{"compound": "interstitial F in a stack of monoclinic HfO2(010) between TiN(001) electrodes with 7.5 more O per nm²", "system": "10.8 Å from the electrode's outer plane at interface 2, in the monoclinic HfO2, 9.4×10¹³ per cm²", "method": "HSE06", "remark": "one site in one model", "charge state at the electrode Fermi level [e]": -1, "Bader charge transfer from defect to electrode, in electrons gained by the electrode": -0.37, "nearest-neighbour distance of the F atom (F–Hf) [Å]": 2.140, "Bader effective charge of the F atom (negative = electrons gained) [e]": -0.82}